single Al atom on freestanding 1T-ZrS₂ monolayer with one S vacancy in the top S layer / r2SCAN+rVV10 (remark: this method missed its lab check) / binding energy (at its deepest site, against the free atom, positive if bound): 2.83 eV / energy relative to the free atom (at the transition state for passing through): -0.88 eV / energy relative to bulk Al (at its deepest site): 0.91 eV / energy relative to bulk Al (at the transition state for passing through): 2.86 eV / energy relative to an adatom on the pristine sheet (at its deepest site): -0.33 eV / energy relative to an adatom on the pristine sheet (at the transition state for passing through): 1.62 eV
A15 Mo₃Ir, structure optimized with r2SCAN / HSE06 + Boltzmann transport with a constant mean free path (remark: the same calculation in r2SCAN missed its lab check; the lattice has imaginary phonons at 295 K in one or more functionals; the mean Hall coefficient's sign depends on the scattering that is assumed) / ordinary weak-field Hall coefficient at 295 K (negative if electron-like): -0.255 ×10⁻¹⁰ m³/C